First-principles data

mTASK run on orthorhombic ordered Ga0.2Al0.8P0.8As0.2 (Imm2, No. 44), (100) surface, 7.8 Å thick film finished: electron affinity χ = 3.6 eV
r²SCAN run on monoclinic ordered Hg0.5Zn0.5Se (Cm, No. 8), (010) surface, 4.1 Å thick film finished: electron affinity χ = 3.8 eV